First-principles data

[PBEsol] PdSnSe3, sheet (remark: doubtful: the average over energy may be far from the value at the Fermi level itself, and can even change the other way): N(E) within ~0.4 eV of EF = 0.405 states/eV per atom
[HSE06] Au1 Cu4 Pd5 (Amm2, No. 38): N(E) within ~0.4 eV of EF = 0.387 states/eV per atom
[r2SCAN] MoPd2 (I4/mmm), neutral Pd vacancy, 27-atom cell: N(E) within ~0.4 eV of EF = 0.736 states/eV per atom
[HSE06] Pt2Al3 (P-3m1), Sn substituting for Al (11-fold site), 1 in 27: N(E) within ~0.4 eV of EF = 0.157 states/eV per atom
[r2SCAN+SOC] IrZnGa (P-62m), neutral Zn vacancy, 27-atom cell: N(E) within ~0.4 eV of EF = 0.382 states/eV per atom
[optB88-vdW] Au2 Mg1 Zn1 (Immm, No. 71): N(E) within ~0.4 eV of EF = 0.235 states/eV per atom
[HSE06] Sc4BiSe2 (P21/m): N(E) within ~0.4 eV of EF = 0.460 states/eV per atom
[HISS] niobium monoxide (Pm-3m, No. 221), W on the Nb site, 8.33% W: N(E) within ~0.4 eV of EF = 0.248 states/eV per atom
[r2SCAN] Ti2W10Al3Cu (Fmm2): N(E) within ~0.4 eV of EF = 0.744 states/eV per atom, enthalpy of mixing ΔH_mix from the P-4m2 end members TiW5Al2 and TiW5Cu2 = 17.05 meV per atom
[HSE06] NiIn5 (I4/mcm), Pb substituting for In (10-fold site), 1 in 20 (remark: doubtful): N(E) within ~0.4 eV of EF = 0.273 states/eV per atom
[PBEsol] Au3Bi5Sb (P31m), neutral B interstitial, 27-atom cell: N(E) within ~0.4 eV of EF = 0.473 states/eV per atom
[PBEsol] Sb3 Sn1 (Pmm2, No. 25), neutral vacant Sn site, 32-atom cell (remark: doubtful: it relaxed to a cell whose proportions differ from the given one's by over 8%): N(E) within ~0.4 eV of EF = 0.492 states/eV per atom